Calculated properties

1. a-SiO₂ with a surface OH coverage of 4.1 per nm², reaction O-H* + HfCl4 → O-HfCl3* + HCl at a full inhibitor layer of (3-aminopropyl)triethoxysilane (bound by APTES + H* → SiC7H18NO2* + C2H6O; 1.4 per nm²), less one molecule per cell,, in-plane cell area 1.45 nm²: r2SCAN+rVV10 (remark: not checked against measurements; one patch of a glass that a learned potential made; the slab has a lower form) transition-state energy (relative to the separated reactants) -0.99 eV, activation barrier (from the adsorbed state) 0.84 eV, shift of the transition-state energy by the inhibitor (inhibited less uninhibited surface, each at its best site) -0.26 eV, reaction energy (from the separated reactants to the adsorbed products) -1.10 eV, reaction energy (from the separated reactants to the separated products) -0.89 eV
2. clean (0001) facet of Ru, reaction [C4H10O3P]* + HfI4 → I* + [C4H10O3P]HfI3* at a full inhibitor layer of butylphosphonic acid (bound by BuPO3H2 → PC4H10O3* + ½ H2; 5.7 per nm²), less one molecule per cell,, in-plane cell area 1.57 nm²: optB88-vdW//r2SCAN+rVV10 (remark: not checked against measurements; includes a rearrangement of the surface; the reference layer relaxed to a lower form; the top may be a constrained point on the way into the layer) transition-state energy (relative to the separated reactants) 0.78 eV
3. a-Al₂O₃ with a surface OH coverage of 7.2 per nm², reaction SiMe2(nOct)(NMe2) → SiMe2(nOct)* + NMe2* (SiMe2(nOct)(NMe2) = (dimethylamino)dimethyl(octyl)silane), in-plane cell area 2.22 nm²: HSE06-D3(BJ)//r2SCAN+rVV10 (remark: r2SCAN+rVV10 missed its lab check on barriers; a lower path may exist; one patch of a glass that a learned potential made; the slab has a lower form) transition-state energy (relative to the separated reactants) 0.39 eV
4. amorphous Si₃N₄ with 4.3 NH₂ and 4.3 NH per 100 Å² of surface, reaction [C6H4N3]* + MoO2Cl2 → Cl* + [C6H4N3]MoO2Cl at a full inhibitor layer of benzotriazole (bound by benzotriazole + NH2* → C6H4N3* + NH3; 3.4 per nm²), less one molecule per cell,, in-plane cell area 1.16 nm²: HSE06-D3(BJ)//r2SCAN+rVV10 (remark: not checked against measurements; from a constrained structure, not a true saddle; its edge-sharing tetrahedra may be unusually reactive; one patch of a glass that a learned potential made; the slab has a lower form) transition-state energy (relative to the separated reactants) -0.24 eV, activation barrier (from the adsorbed state) 1.16 eV
5. hydroxylated (1̄11) surface of monoclinic ZrO₂, with 4.5 bridging OH groups per nm², reaction O-[C3H9Si]* + Hf(NMe2)4 → O-Hf(NMe2)3* + [C3H9Si]NMe2 (Hf(NMe2)4 = tetrakis(dimethylamido)hafnium) at a full inhibitor layer of (dimethylamino)trimethylsilane (bound by SiMe3(NMe2) + H* → SiC3H9* + C2H7N; 3.0 per nm²), less one molecule per cell,, in-plane cell area 1.33 nm²: r2SCAN+rVV10 (remark: not checked against measurements; from a constrained structure, not a true saddle) transition-state energy (relative to the separated reactants) 0.92 eV, activation barrier (from the adsorbed state) 1.79 eV
6. clean (110) facet of W, reaction Hf(NMe2)4 → C8H23HfN4* + H* (by C-H scission; Hf(NMe2)4 = tetrakis(dimethylamido)hafnium) at a full inhibitor layer of 1,3-diisopropylimidazol-2-ylidene (bound by IiPr → C9H15N2* + ½ H2; 1.3 per nm²), less one molecule per cell,, in-plane cell area 1.48 nm²: optB88-vdW//r2SCAN+rVV10 (remark: not checked against measurements; an unconfirmed saddle; its electronic state is in doubt) transition-state energy (relative to the separated reactants) -2.07 eV, activation barrier (from the adsorbed state) 0.41 eV, shift of the transition-state energy by the inhibitor (inhibited less uninhibited surface, each at its best site) 0.85 eV
7. a-HfO₂ with a surface OH coverage of 6.7 per nm², reaction HfCl4 → HfCl3* + Cl* at a full inhibitor layer of (dimethylamino)trimethylsilane (bound by SiMe3(NMe2) + H* → SiC3H9* + C2H7N; 2.5 per nm²), less one molecule per cell,, in-plane cell area 1.19 nm²: ωB97M-V//r2SCAN+rVV10 (remark: not checked against measurements; an unconfirmed saddle; one patch of a glass that a learned potential made) transition-state energy (relative to the separated reactants) -1.71 eV, activation barrier (from the adsorbed state) 0.90 eV, shift of the transition-state energy by the inhibitor (inhibited less uninhibited surface, each at its best site) 0.84 eV
8. pristine (100) surface of TiN, reaction [C5H7O2]* + HfCl4 → Cl* + [C5H7O2]HfCl3* at a full inhibitor layer of acetylacetone (enol) (bound by Hacac → C5H7O2* + ½ H2; 3.4 per nm²), less one molecule per cell,, in-plane cell area 1.78 nm²: optB88-vdW//r2SCAN+rVV10 (remark: not checked against measurements; from a constrained structure, not a true saddle; the top may be a constrained point on the way into the layer) transition-state energy (relative to the separated reactants) -0.64 eV